Calculated properties

the Zn(0001)/NaF(001) interface was studied in r2SCAN+rVV10 (remark: this method failed a lab check: a work of adhesion's change between two substrates), where its work of separation W_sep equals 0.320 J/m², its interfacial work of adhesion (bounded above by 2γ of the metal) equals 0.325 J/m² and its contact angle equals 116 degrees. Within DFT (r2SCAN), the (0001) surface of Y4Mg3O9 in R32 is found to have a surface formation energy of 1.21 J/m². Within r2SCAN+rVV10, Ni(001) on In2O3(11−20) (corundum structure) (remark: this method failed a lab check: a work of adhesion's change between two substrates) is found to have a work of separation W_sep of 2.30 J/m², an interfacial work of adhesion (bounded above by 2γ of the metal) of 2.30 J/m² and a contact angle of 102 degrees. Cmcm Y3Ge4(001) on P-6m2 InSe(0001) was studied in r2SCAN+rVV10, where its minimum atom–atom distance between film and substrate equals 2.88 Å and its interface dipole equals -2.02 eV. a film of cubic Ca(111) on trigonal MgBr2(0001) was studied in r2SCAN+rVV10, where its minimum atom–atom distance between film and substrate equals 3.48 Å and its interface dipole equals 0.894 eV. Within r2SCAN+rVV10, P63/mmc Er(10-11) on I-42d CdSiAs2(110) is found to have a minimum atom–atom distance between film and substrate of 2.69 Å and an interface dipole of -1.34 eV. Within r2SCAN+rVV10, a film of cubic LuPd(110) on orthorhombic LaYO3(100) is found to have a minimum atom–atom distance between film and substrate of 2.12 Å and an interface dipole of 1.63 eV. the SiO2–Cu3Ni interface was studied in r2SCAN with HSE06 band edges (remark: a learned potential made the glass; doubtful), where its hole barrier height equals 5.08 eV. Within r2SCAN+rVV10, P-3m1 SnSe2(0001) on P63/mmc MoS2(0001) is found to have a work of separation W_sep of 0.285 J/m², a minimum atom–atom distance between film and substrate of 3.48 Å and an interface dipole of -0.0834 eV. Within r2SCAN with HSE06 band edges, the HfO2–MgTi interface (remark: a learned potential made the glass; doubtful) is found to have a hole barrier height of 4.41 eV. Fm-3m Cu(110) on C2/m MgV2O6(10-1), fit 4 was studied in r2SCAN+rVV10 with HSE06 band edges (remark: this method failed a lab check: a barrier's change between two metals on one substrate), where its electron barrier height equals 0.503 eV and its hole barrier height equals 3.48 eV. beta-gallium oxyhydroxide was studied in HSE06 with spin-orbit coupling where it matters, at 300 K, where its density of states effective mass for electrons m_de with the HSE06 hybrid functional equals 0.32 m_0. a film of bcc Na(111) on antifluorite Na2Te(111) was studied in r2SCAN+rVV10, where its minimum atom–atom distance between film and substrate equals 3.18 Å and its interface dipole equals 0.627 eV. Within r2SCAN+rVV10, a film of hexagonal MnBi(10-10) on tetragonal Ba2ZnN2(001), lattice match 2 (remark: this method failed a lab check: work of separation) is found to have a work of separation W_sep of 0.722 J/m². a film of fcc Cu(110) on trigonal CaO2H2(0001) was studied in r2SCAN+rVV10, where its minimum atom–atom distance between film and substrate equals 2.10 Å and its interface dipole equals 2.46 eV. Within DFT (r2SCAN), Ti on Ge(111) is found to have an interfacial energy σ of -1.61 J/m². Within r2SCAN+rVV10 with HSE06 band edges, fcc Al(100) on a rhombohedral AgInO2(01-12) substrate (remark: this method failed a lab check: a barrier's change between two metals on one substrate) is found to have an electron barrier height of -0.159 eV and a hole barrier height of 1.78 eV. a film of CsCl-type TmTl(110) on tetragonal Ba4As2O(001), lattice match 2 was studied in r2SCAN+rVV10 (remark: this method failed a lab check: work of separation), where its work of separation W_sep equals 0.919 J/m². Within r2SCAN+rVV10 with HSE06 band edges, tetragonal InBi(001) on a SiC(100) (F-43m) substrate (remark: this method failed a lab check: a barrier's change between two metals on one substrate) is found to have an electron barrier height of 0.833 eV and a hole barrier height of 1.39 eV. 1L-GaS/1L-Bi2Se3 was studied in r2SCAN+rVV10, where its interfacial binding energy (E_b) equals 12.8 meV Å⁻², its interlayer distance equals 3.44 Å and its interface dipole equals -0.0624 eV. fcc Pb(111) on an orthorhombic Ag2SO4(001) substrate was studied in r2SCAN+rVV10 with HSE06 band edges (remark: this method failed a lab check: a barrier's change between two metals on one substrate), where its electron barrier height equals 1.10 eV and its hole barrier height equals 2.06 eV. Within r2SCAN+rVV10, the Sn(100)/BaO(001) interface is found to have an interfacial distance of 2.82 Å. Im-3m Na(110) on Pm-3m YbHg(110) was studied in r2SCAN+rVV10, where its work of separation W_sep equals 0.886 J/m², its minimum atom–atom distance between film and substrate equals 3.22 Å and its contact potential across the interface equals -0.500 eV. a film of cubic PbSe(100) on cubic GaAs(110) was studied in r2SCAN+rVV10, where its work of separation W_sep equals 0.375 J/m², its minimum atom–atom distance between film and substrate equals 2.52 Å and its interface dipole equals -0.371 eV.